| Formula | Space group | System | Functional | Remark | Result |
|---|---|---|---|---|---|
| the reaction Ir(EtCp)(CO)2* + O* → Ir(cyclo[C(CHCH3)CHCHCHCH])(CO)2* + OH* on Ir(111) precovered with 7.4 O per nm² | - | 1.61 nm² cell | RPBE//rev-vdW-DF2 | the clean surface's cell may differ in width | ΔEa,app (covered − clean), with gas-phase reference states 2.83 eV |
| (100)-oriented germanium (2×1 surface, 1 SH + 1 H on each dimer, all SH on one side of the dimer row) | - | etch step (*Ge)2(*GeH)Ge(SH) + HCl(g) → (*Ge)2(*GeH)GeCl + H2S(g) (HCl replacing SH), the Ge atom with initial neighbours S 2.27 Å, Ge 2.45 Å, Ge 2.46 Å, Ge 2.51 Å, cleaving its 2.27 Å bond, 1.28 nm² slab cell | transition-state theory on RPBE//r²SCAN+rVV10 | r2SCAN+rVV10 missed its lab check on barriers | log₁₀ of the barrier-crossing rate (s⁻¹ per free site) from the gas phase at 25 °C and 1 Torr -14.4; log₁₀ of the barrier-crossing rate (s⁻¹ per free site) from the gas phase at 250 °C and 1 Torr -7.2; log₁₀ of the barrier-crossing rate (s⁻¹ per free site) from the gas phase at 600 °C and 1 Torr -3.3 |
| nickel disilicide | Fm3̄m, #225 | Fe diffusing by the vacancy mechanism, replacing nickel, with a nickel-site vacancy as its partner | RPBE on r²SCAN geometries | not checked against measurements; activation energies built on it missed their lab check | activation energy for migration in three dimensions 3.89 eV; energy of the highest solute–vacancy exchange transition state above the lowest-energy solute–vacancy pair 3.89 eV |
| Ru2Al3 | I4/mmm | Si migration by the vacancy mechanism, starting from Si on Ru's site and a vacancy of Ru, whose lowest pair has Si moved to Al's site, rich limits set by the pure elements or spontaneous vacancies, ignoring other compounds | RPBE on r²SCAN geometries | the same calculation in r2SCAN missed its lab check; may not be converged with the cell's size; an upper bound; diffusion in real samples may be far faster | Q with thermal equilibrium vacancies (Ru-rich limit) 4.19 eV; Q with thermal equilibrium vacancies (Al-rich limit) 2.50 eV |
| the aqueous cleavage of the Si-H bond of Si-H at a corner of a ten-atom cage cut from silicon and capped with H, as on a (111) face (a cluster model of silicon) by acid hydrolysis with H3O⁺ | - | 3 further explicit waters, etchant at 1 mol/L, direct path with no adduct | PBE0-D3(BJ)/SMD//B3LYP-D4 | this method missed its lab check; probably too high, as the hydronium must stay beside the bond | complexation free energy at 25 °C (reactant complex minus separated reactants) 28.5 kJ mol⁻¹; transition-state Gibbs energy with respect to the separated reactants at 25 °C (Si-O bond forming, Si-H bond breaking, 2 hydrogen transfers) 174.2 kJ mol⁻¹; free energy of the product complex with respect to the isolated reactants at 25 °C 2.0 kJ mol⁻¹ |
| the aqueous cleavage of the Si-O bond of Si(OSiH3)2(OH)-OH (a cluster model of SiO2) by F⁻ with NH4⁺ | - | 3 further explicit waters, etchant at 1 mol/L, its parts already together, an alternative to the lowest path found, associative path | LC-ωPBE-D3(BJ)/SMD//B3LYP-D4 | this method missed its lab check | free energy of activation ΔG_act (25 °C, max. rise from reactants or any prior minimum) 72.9 kJ mol⁻¹ |
| clean (001) face of HfO₂ in the monoclinic phase | - | Si atom (bonded to 2 N and 2 C) of intact adsorbed SiMe2(NMe2)2, coverage = 0.95/nm2 | r²SCAN ΔSCF on r²SCAN+rVV10 geometries | its lab check passed, but had no case like this; the surface is metastable, as it has a lower form; a bond of the surface opens | binding energy Eb of the silicon 2p3/2 level with respect to the vacuum level of the surface without adsorbates (calibrated to one measured line) 106.78 eV |
| AlN(0001), with three F for every four top Al atoms | - | S atom (bonded to 2 H, and to Al of the surface; donating 2 H bonds to F) of intact adsorbed H2S, coverage 1.00 per nm² | r²SCAN+rVV10 | the slab has an unscreened polarization field; a bond of the surface opens | internuclear distance of the sulfur-hydrogen bond 1.36 Å; sulfur–aluminum bond distance to the surface 2.38 Å; shortest H···F distance as hydrogen-bond donor 1.94 Å; Δz above the uppermost heavy atom of the adsorbate-free surface 0.6 Å |